First-principles data

KHgSe (C2/m); PBEsol; mean distance between the selenium site and the 7 closest atoms 3.094 Å